First-principles data

Formula	System	Functional	Remark	Result
F⁻-mediated hydrolysis of the Si–O linkage in the SiO$_2$ model compound Si(OH)$_3$-OSi(OH)$_3$ under aqueous conditions	with 3 extra explicit water molecules and 1 M etchant, via an associative route	LC-ωPBE-D3(BJ)/SMD//B3LYP-D4	this method missed its lab check; in ωB97M-V/SMD it lies below a neighboring minimum, so is no barrier from that side	free energy of TS1 (Si–O formation with H transfer) relative to the isolated reactants at 25 °C 55.8 kJ/mol
the aqueous oxidation of the Ge-H bond of Ge(SiH3)F2-H (a cluster model of SiGe) by H2O2	3 further explicit waters, etchant at 1 mol/L, multistep oxidation	PBE0-D3(BJ)/SMD//B3LYP-D4	this method missed its lab check; in ωB97M-V/SMD it lies below a neighboring minimum, so is no barrier from that side	free energy of TS1 (Ge–O formation with H transfer) relative to the isolated reactants at 25 °C 38.0 kJ/mol
Ti-N bond breaking by aqueous HCl etchant on surface-oxidized Ti nitride (surface cluster model Ti(OH)$_3$-NHTi(OH)$_3$)	extra explicit H2O: 3, etchant: 1 mol/L, preassociated, pathway: metal binds incoming ligand first	ωB97M-V/SMD//B3LYP-D4	this method missed its lab check; in ωB97M-V/SMD it lies below a neighboring minimum, so is no barrier from that side; includes the metal's uptake of water; the metal may hold too few waters; forms with a further bridge, which can be much lower, were left out	ΔG$_{TS1}$ relative to the sum of the isolated reactants (Ti–Cl bond making, T = 25 °C) -45.1 kJ/mol
Ge-Si bond oxidation by H$_2$O$_2$ + F⁻ (aqueous, SiGe cluster model Ge(SiH$_3$)(OH)$_2$-SiH$_3$)	stepwise oxidation mechanism, with 3 additional explicit waters, etchant as a preformed complex at 1 M	PBE0-D3(BJ)/SMD//B3LYP-D4	this method missed its lab check; no saddle was found, so a constrained structure stands in for it	ΔG$_{TS1}$ relative to the sum of the isolated reactants (Si–F bond making, T = 25 °C) 38.8 kJ/mol
acid attack by aqueous H$_3$O⁺ on the silicon nitride model cluster Si(NHSiH$_3$)$_2$(NH$_2$)-NH$_2$ with hydrolysis of its Si–N bond	with 3 extra explicit water molecules and 1 M etchant, via an associative route	PBE0-D3(BJ)/SMD//B3LYP-D4	this method missed its lab check; the vibrations don't confirm a saddle	ΔG$_{TS1}$ relative to the sum of the isolated reactants (Si–O bond making, T = 25 °C) 6.4 kJ/mol
H$_3$PO$_4$-mediated Si–O bond scission in the SiO$_2$ model cluster Si(OSiH$_3$)F$_2$-OSiH$_3$ in water	with 3 extra explicit water molecules and 1 M etchant, via an associative route	ωB97M-V/C-PCM//B3LYP-D4	this method missed its lab check; in ωB97M-V/SMD it lies below a neighboring minimum, so is no barrier from that side	ΔG$_{TS1}$ relative to the sum of the isolated reactants (Si–O bond making, T = 25 °C) 33.2 kJ/mol; ΔG‡ of TS2 (2 H transfers) measured from the separated reactants at 25 °C 56.8 kJ/mol
GeH(GeH$_3$)$_2$–H + NH$_3$ reaction in water (Ge–H cleavage, germanium cluster model)	with 3 extra water molecules treated explicitly, 1 mol L⁻¹ etchant, direct pathway involving no adduct	ωB97M-V/SMD//B3LYP-D4	this method missed its lab check; no saddle was found, so a constrained structure stands in for it	ΔG‡ of the first step (concerted Ge–N formation and Ge–H cleavage) measured from the separated reactants at 25 °C 172.3 kJ/mol
aqueous cleavage of the B-O bond of B(OH)2-OH by H2O2 (keeping its O-O bond)	with 3 extra explicit water molecules and 1 M etchant, via an associative route	ωB97M-V/SMD//B3LYP-D4	this method missed its lab check; in ωB97M-V/SMD it lies below a neighboring minimum, so is no barrier from that side	free energy of TS1 (B–O formation with H transfer) relative to the isolated reactants at 25 °C 60.0 kJ/mol; ΔG(separated reactants → TS2) at 25 °C (H transfer) 53.8 kJ/mol
the aqueous cleavage of the Si-O bond of Si(OSiH3)F2-OSiH3 (a cluster model of SiO2) by HO2⁻ (keeping its O-O bond)	3 further explicit waters, etchant at 1 mol/L, associative path	ωB97M-V/SMD//B3LYP-D4	this method missed its lab check; no saddle was found, so a constrained structure stands in for it	ΔG$_{TS1}$ relative to the sum of the isolated reactants (Si–O bond making, T = 25 °C) 27.1 kJ/mol
the aqueous cleavage of the Si-N bond of Si(NH2)2F-NHSiH3 (a cluster model of silicon nitride) by HF with acetic acid	3 further explicit waters, etchant at 1 mol/L, its parts already together, associative path	ωB97M-V/C-PCM//B3LYP-D4	this method missed its lab check; in ωB97M-V/SMD it lies below a neighboring minimum, so is no barrier from that side	ΔG$_{TS1}$ relative to the sum of the isolated reactants (Si–F bond making, T = 25 °C) 13.4 kJ/mol; ΔG(separated reactants → TS2) at 25 °C (H transfer) -49.1 kJ/mol; ΔG‡ of TS4 (H transfer) measured from the separated reactants at 25 °C -77.9 kJ/mol
F⁻-mediated hydrolysis of the Ge–Si linkage in the SiGe model compound GeH$_2$(SiH$_3$)-SiH$_3$ under aqueous conditions	with 3 extra water molecules treated explicitly, 1 mol L⁻¹ etchant, direct pathway involving no adduct	LC-ωPBE-D3(BJ)/SMD//B3LYP-D4	this method missed its lab check; no saddle was found, so a constrained structure stands in for it	Gibbs free energy of the first transition state (Ge–O formation, Ge–Si cleavage and H transfer) relative to the separated reactants at 25 °C 187.3 kJ/mol
the aqueous cleavage of the Ge-O bond of Ge(OH)3-OSi(OH)3 (a cluster model of SiGe's oxide) by water	3 further explicit waters, in pure water, associative path	ωB97M-V/SMD//B3LYP-D4	this method missed its lab check; in ωB97M-V/SMD it lies below a neighboring minimum, so is no barrier from that side	ΔG$_{TS1}$ relative to the sum of the isolated reactants (Ge–O bond making, T = 25 °C) 18.7 kJ/mol; ΔG‡ of TS2 (2 H transfers) measured from the separated reactants at 25 °C 44.9 kJ/mol; Gibbs energy ΔG of transition state 3 (hydrogen transfer step) with respect to infinitely separated reactants at 25 °C 43.4 kJ/mol
Si–O bond cleavage in Si(OSiH$_3$)$_2$(OH)-OSiH$_3$ (a cluster model of SiO$_2$) by H$_2$O$_2$ in aqueous solution with the reagent's O–O bond left intact	with 3 extra explicit water molecules and 1 M etchant, via an associative route	PBE0-D3(BJ)/SMD//B3LYP-D4	this method missed its lab check; in ωB97M-V/SMD it lies below a neighboring minimum, so is no barrier from that side	free energy of TS1 (Si–O formation with H transfer) relative to the isolated reactants at 25 °C 73.4 kJ/mol
the aqueous cleavage of the Si-O bond of SiH3-OSiH3 (a cluster model of hydrogen silsesquioxane) by water	3 further explicit waters, in pure water, associative path	r²SCAN-D4/SMD//B3LYP-D4	this method missed its lab check; in ωB97M-V/SMD it lies below a neighboring minimum, so is no barrier from that side	Gibbs energy change at 25 °C on going from the separated reactants to transition state 1 (Si-O formation accompanied by 2 H transfers) 71.9 kJ/mol; Gibbs energy change from the separated reactants to transition state 2 (Si–O bond scission accompanied by 2 hydrogen transfers) at 25 °C 71.3 kJ/mol
aqueous cleavage of the Si-H bond of Si(OSiH3)(SiH3)2-H (a cluster model of silicon's native oxide) by water	extra explicit H2O: 3, medium: pure water, mechanism: associative	DLPNO-CCSD(T)/CBS//B3LYP-D4 plus ωB97M-V/SMD solvation	this method missed its lab check; in ωB97M-V/SMD it lies below a neighboring minimum, so is no barrier from that side	Gibbs energy change at 25 °C on going from the separated reactants to transition state 1 (Si-O formation accompanied by 2 H transfers) 110.3 kJ/mol
F⁻-induced Ge-Ge bond breaking in GeH$_2$(OH)-GeH$_3$ (a germanium cluster model) in water	with 3 extra explicit water molecules and 1 M etchant, via an associative route	ωB97M-V/SMD//B3LYP-D4	this method missed its lab check; no saddle was found, so a constrained structure stands in for it	ΔG$_{TS1}$ relative to the sum of the isolated reactants (Ge–F bond making, T = 25 °C) 99.6 kJ/mol
H$_3$PO$_4$-assisted hydrolysis of the Si–N bond in the silicon nitride cluster model SiF$_3$-NH$_2$ in aqueous solution	with 3 extra explicit water molecules and 1 M etchant, via an associative route	ωB97M-V/SMD//B3LYP-D4	this method missed its lab check; no saddle was found, so a constrained structure stands in for it	ΔG$_{TS1}$ relative to the sum of the isolated reactants (Si–O bond making, T = 25 °C) 35.4 kJ/mol
etch reaction of GeH$_2$(GeH$_3$)-GeH$_3$ with NH$_4$⁺/HF$_2$⁻ (germanium cluster model, Ge-Ge bond breaking, aqueous)	3 more waters included explicitly, 1 mol dm⁻³ etchant with its components already associated, proceeds directly with no adduct	LC-ωPBE-D3(BJ)/SMD//B3LYP-D4	this method missed its lab check; no saddle was found, so a constrained structure stands in for it; in ωB97M-V/SMD it lies below a neighboring minimum, so is no barrier from that side	first-step activation free energy measured from the separated reactants (Ge–F formation with Ge–Ge scission and H transfer, 25 °C) 166.5 kJ/mol; Gibbs free energy change ΔG on going from the separated reactants to the second TS (Ge–F bond formation) at 25 °C 165.1 kJ/mol
aqueous cleavage of the Si-H bond of Si(SiH3)(CH3)(OH)-H (a cluster model of silicon with carbon) by F⁻	with 3 extra explicit water molecules and 1 M etchant, via an associative route	DLPNO-CCSD(T)/CBS//B3LYP-D4 plus ωB97M-V/SMD solvation	this method missed its lab check; in ωB97M-V/SMD it lies below a neighboring minimum, so is no barrier from that side	ΔG$_{TS1}$ relative to the sum of the isolated reactants (Si–F bond making, T = 25 °C) 48.8 kJ/mol; Gibbs energy ΔG of transition state 3 (hydrogen transfer step) with respect to infinitely separated reactants at 25 °C 72.8 kJ/mol
F⁻ attack on SiH$_2$(OSiH$_3$)–OSiH$_3$ (molecular model of hydrogen silsesquioxane) in water with cleavage of the Si–O bond	with 3 extra explicit water molecules and 1 M etchant, via an associative route	PBE0-D3(BJ)/SMD//B3LYP-D4	this method missed its lab check; no saddle was found, so a constrained structure stands in for it	ΔG$_{TS1}$ relative to the sum of the isolated reactants (Si–F bond making, T = 25 °C) 122.6 kJ/mol; Gibbs free energy change ΔG on going from the separated reactants to the second TS (Si–O scission) at 25 °C 68.0 kJ/mol
the aqueous cleavage of the Si-O bond of SiF2-O in the ring SiF2O(SiH2O)2 (a cluster model of strained SiO2) by F⁻	3 further explicit waters, etchant at 1 mol/L, associative path	r²SCAN-D4/SMD//B3LYP-D4	this method missed its lab check; in ωB97M-V/SMD it lies below a neighboring minimum, so is no barrier from that side	ΔG$_{TS1}$ relative to the sum of the isolated reactants (Si–F bond making, T = 25 °C) 6.9 kJ/mol
Si–O bond cleavage by HF in the low-k organosilicate cluster model Si(CH$_3$)$_3$-OSiH$_3$ in aqueous solution	with 3 extra explicit water molecules and 1 M etchant, via an associative route	ωB97M-V/SMD//B3LYP-D4	this method missed its lab check; in ωB97M-V/SMD it lies below a neighboring minimum, so is no barrier from that side	Gibbs energy change at 25 °C on going from the separated reactants to transition state 1 (Si-F formation accompanied by 2 H transfers) 106.0 kJ/mol; Gibbs energy change from the separated reactants to transition state 2 (Si–O bond scission accompanied by 2 hydrogen transfers) at 25 °C 103.6 kJ/mol
water-induced Si–N bond scission in aqueous Si(OH)$_3$-NHBH$_2$ (a molecular model of SiBN)	extra explicit H2O: 3, medium: pure water, mechanism: associative	r²SCAN-D4/SMD//B3LYP-D4	this method missed its lab check; in ωB97M-V/SMD it lies below a neighboring minimum, so is no barrier from that side	Gibbs energy change at 25 °C on going from the separated reactants to transition state 1 (Si-O formation accompanied by 2 H transfers) 76.6 kJ/mol
the aqueous cleavage of the Si-H bond of Si(GeH3)3-H (a cluster model of SiGe) by water	3 further explicit waters, in pure water, associative path	r²SCAN-D4/SMD//B3LYP-D4	this method missed its lab check; in ωB97M-V/SMD it lies below a neighboring minimum, so is no barrier from that side	Gibbs energy change at 25 °C on going from the separated reactants to transition state 1 (Si-O formation accompanied by 2 H transfers) 101.1 kJ/mol